Calculated properties

Crystal; Symmetry; Functional; Result
ordered Ga₀.₆In₀.₄Bi; I-4m2; LDA; volume 32.9 Å³ per atom
NbAlO₄; F-43m; MS2; computed band gap 5.39 eV